an O vacancy near the interface of amorphous Al2O3 on amorphous InGaZnO4, 0.4 Å into the amorphous Al2O3 from interface 2, total charge 0, reaction: the O vacancy + H2 → 2 H on its cations by r²SCAN (remark: one path at one site in one model; the H2 is bound to the site; the start is hardly a minimum; only H's modes are counted, with one too many at the saddle; not checked against measurements) => ZPE(TS) − ZPE(initial state), H isotope -0.025 eV, forward-barrier shift from zero-point motion with deuterium -0.018 eV, zero-point vibrational energy correction to the reverse activation barrier, ordinary hydrogen (¹H) -0.026 eV, zero-point energy correction to the reverse barrier for deuterium -0.018 eV, reaction ZPE change, products minus reactants, with ¹H 0.001 eV, zero-point energy correction to the reaction energy, with deuterium 0.001 eV
InGaZnO4 (P2/m), Co on Ga's site, with its cations ordered, net spin 3 μB at charge +1 and 4 μB at charge 0 by HSE06 (remark: the spin is unsure; from an extrapolated curve; such barriers missed their lab check, and real ones can be far lower) => Marcus electron-capture barrier, q = +1 0.75 eV, classical hole capture barrier at charge 0 from the configuration coordinate diagram 0.05 eV, Marcus-theory energy barrier to hole capture, initial charge 0 0.06 eV
reaction 2 Ni(CH2CHCH2)Cp(g) + SiHCl3(g) + 3 H2(g) → Ni2Si(s) + 2 CpH(g) + 2 CH3CHCH2(g) + 3 HCl(g) by RPBE//rev-vdW-DF2 (remark: this method missed its lab check, putting depositions too far uphill) => electronic energy of reaction -1.60 eV, free energy change of the reaction at 200 °C, 1 bar of each gas -2.36 eV, free energy change of the reaction at 300 °C, 1 bar of each gas -2.58 eV, free energy change of the reaction at 400 °C, 1 bar of each gas -2.79 eV
gas-phase EI fragmentation pathway TiHCl₃ + e⁻ → TiHCl₂ + Cl⁺ + 2e⁻ by PBE0-D3(BJ)//ωB97X-D3(BJ) (remark: not checked against measurements) => 0 K thermochemical threshold energy 17.10 eV
neutral C atom interacting with a neutral P atom in vacuum, lowest-lying state found, central collision (b = 0), energy in the centre-of-mass frame by scalar-relativistic ωB97M-V (remark: not checked against measurements) => distance of closest approach at 1000 eV 0.2961 Å, distance of closest approach at 3000 eV 0.1668 Å
rhombohedral ordered PbZr₀.₅Ti₀.₅O₃ (R3m, no. 160), Al on the Zr site (AlZr) by HSE06 => nearest-neighbour distance d_NN of Al (neighbour: O), charge +3 1.80 Å, Δr(Al) from the lattice site, q = +3 0.28 Å, nearest-neighbour distance d_NN of Al (neighbour: O), charge -1 1.86 Å, Δr(Al) from the lattice site, q = -1 0.18 Å
gaseous PdI, name: palladium monoiodide by ωB97M-V//ωB97X-D3(BJ) (remark: a ground state's spin is unsure) => E(cation, optimized) − E(cation, neutral geometry) 0.00 eV
a shorted capacitor of polar (Pca21) Hf0.5Zr0.5O2 (001) between NiO2-ended LaNiO3(001) electrodes, 8 cation planes thick, ordered alloy, cubic perovskite LaNiO3 strained to fit the film, abrupt single-domain model, polarization counted from cubic fluorite by spin-polarized r²SCAN+rVV10 on geometries relaxed without spin (remark: the same calculation in HSE06 missed its lab check; the electrode is strained by up to 6.2%; an electrode reconstructed; a band edge is near the Fermi level in r2SCAN+rVV10, so carriers may spill into the film) => electron barrier height for polarization directed away from the interface 4.60 eV, Schottky barrier for electrons Φ_Bn (P toward the contact) 4.25 eV, hole injection barrier at the electrode from which the polarization points away 0.01 eV, φ_Bp at the interface where P points from the film into the electrode 0.36 eV
a-InZnO (In:Zn = 1:3), Zn atom (bonded to 4 O; 2.56 Å from the defect) at interstitial H (charge -1; as a hydroxyl; nearest metals Zn at 2.4 Å, In at 2.5 Å, Zn at 2.6 Å, In at 2.6 Å and Zn at 2.8 Å) by HSE06 on r²SCAN geometries (remark: such values missed their lab check; a learned potential made the glass; metals trap two of the electrons, and in HSE06 such forms are almost never as stable as charge +1; includes a lasting rearrangement of the glass) => nuclear quadrupole coupling constant C_Q of ⁶⁷Zn 15.1 MHz
aqueous reaction HOOCCOOH + Zn(OH)(OSn(OH)3)(H2O)2 → Zn(OH)(OC(O)(C(O)(OH)))(H2O)2 + Sn(OH)4, 1 M undissociated species in pure water, implicit solvent only by r²SCAN-D4/SMD//B3LYP-D4 (remark: checked against only a few measurements) => ΔG of reaction (25 °C) -68.8 kJ/mol
aqueous Si-H at a corner of a ten-atom cage cut from silicon and capped with H, as on a (111) face, before the bond indicated by the dash is attacked by ωB97M-V/SMD//B3LYP-D4 => WBI(Si–H_leaving) 0.96, IAO net charge q(Si) of the central atom 0.03 e, IAO atomic charge on the departing H atom -0.08 e, HOMO energy level (E_HOMO) -9.508 eV, LUMO energy (may be a diffuse state) 0.382 eV
amorphous SiOCN with 11% H (modelled as Si40O40N18C10H14), reaction Si-O + H2O → Si-OH + H-O of one molecule with one Si-O bond, at one 1.67 Å bond picked for a low product, with the attacked Si bonded to 3 O and 1 C, and the leaving O to 2 Si at an angle of 172° to the bond by r²SCAN+rVV10 (remark: the glass is a bond-switching model) => calculated band gap at Γ of the host cell before the molecule is added 4.68 eV, calculated Γ-point band gap of the supercell in the pre-reaction complex 4.61 eV, calculated supercell bandgap at the Γ point in the transition state 4.66 eV, calculated Γ-point band gap of the product supercell 4.84 eV
chlorine adatom on a clean ruthenium (101̄0) surface, adsorbate loading of 1.09 per nm² by rev-vdW-DF2 => closest bonding distance of adsorbate Cl to surface Ru 2.39 Å
an isolated pair of neutral Ge and Ag atoms, lowest electronic state found, spin-unrestricted by scalar-relativistic r²SCAN => number of spin-up minus spin-down electrons with the atoms 0.7 Å apart 1, number of spin-up minus spin-down electrons with the atoms 0.8 Å apart 1, number of spin-up minus spin-down electrons with the atoms 0.9 Å apart 1, number of spin-up minus spin-down electrons with the atoms 1 Å apart 3, number of spin-up minus spin-down electrons with the atoms 1.1 Å apart 3, number of spin-up minus spin-down electrons with the atoms 1.2 Å apart 3
hydroxyl-covered monoclinic HfO₂(1̄11) with OH densities of 2.3 nm⁻² (terminal) and 2.3 nm⁻² (bridging), surface O atom (bonded to H and 2 Hf; 0.3 Å below the adsorbate-free surface's top heavy atom) beside intact adsorbed NMe3, coverage = 0.76/nm2 by r²SCAN on r²SCAN+rVV10 geometries => Bader charge on O in the ground state -1.29 e, final-state Bader charge of O, including the core-hole charge -1.00 e
neutral Li atom interacting with a neutral Al atom in vacuum, lowest electronic state found, relative to the separated-atom limit by scalar-relativistic PBE0 (remark: not checked against measurements) => E_int at R = 0.25 Å 641.6 eV, E_int at R = 0.3 Å 457.4 eV, E_int at R = 0.35 Å 342.4 eV, E_int at R = 0.4 Å 259.9 eV, E_int at R = 0.45 Å 197.4 eV, E_int at R = 0.5 Å 150.3 eV